{"compound": "CsHgSbTe3", "space_group": "Pbca", "method": "r2SCAN", "bulk modulus [GPa]": 13}
{"compound": "TiMoB4", "space_group": "Immm", "system": "(102) surface", "method": "r2SCAN", "work function [eV]": 4.5}
{"compound": "ScRhSe", "space_group": "F-43m", "method": "r2SCAN, with independent particles", "film's extinction coefficient k at 365 nm": 1.61, "film's refractive index n at 365 nm": 3.39}
{"compound": "K3Tc4O12", "space_group": "P4/mmm", "method": "r2SCAN+rVV10", "shear modulus [GPa]": 127, "Young's modulus [GPa]": 319}
{"compound": "Sc6SiS5", "space_group": "C2/m", "method": "r2SCAN", "ratio of the second-greatest to the greatest of the three principal plasma energies": 0.94, "share of sunlight that a flat surface absorbs [%]": 47, "transmittance of daylight through a film 200 nm thick [%]": 0.00, "plasmonic quality −ε1/ε2 at 555 nm": 0.00, "reflectance at 555 nm [%]": 27, "contrast of the reflectance between polarisations at 555 nm [points]": 4}
{"compound": "Ba3Bi4O12", "space_group": "Pmm2", "method": "r2SCAN", "shear modulus [GPa]": 66, "Young's modulus [GPa]": 167}
{"compound": "InAlAs2", "space_group": "R3m", "method": "HSE06", "calculated least direct gap [eV]": 1.39, "calculated band gap with spin-orbit coupling [eV]": 1.26}
{"compound": "B2O3", "space_group": "Cc", "method": "DD-RSH-CAM", "calculated excess of the least direct gap over the band gap by DD-RSH-CAM [eV]": 0.07}